First-principles data

## Li2BeGeO4 (Pc)
r²SCAN+rVV10 results
formation energy from the elements: -2.41 eV atom⁻¹

## CrMn3Al2B4 (Pmm2)
GGA-PBEsol results
formation energy from the elements: -0.50 eV atom⁻¹

## Ti2RuO6 (Cmmm)
r²SCAN+U results
formation energy from the elements: -2.60 eV atom⁻¹

## ZrTaN3 (Pba2)
r²SCAN results
formation energy from the elements: -1.54 eV atom⁻¹